First-principles data

* TiO2(100) (P42/mnm)/HfSiO4(110), fit 2: r2SCAN+rVV10 work of separation (WoS) 2.05 J/m^2, minimum interfacial distance 1.95 Å, dipole-induced potential shift at the interface -0.268 eV
* CuBSe2(110)/MgWO4(110): r2SCAN+rVV10 work of separation (WoS) 0.660 J/m^2, minimum interfacial distance 1.44 Å, dipole-induced potential shift at the interface 1.01 eV